Simulation summary

Task: estimate the r2SCAN+rVV10 result for bilayer MgPTe3.
Answer: normal traction–separation stiffness 36.4 GPa/nm, shear stiffness 16.6 GPa/nm and vertical separation Δz from the lower layer's top atom to the upper layer's bottom atom 3.46 angstrom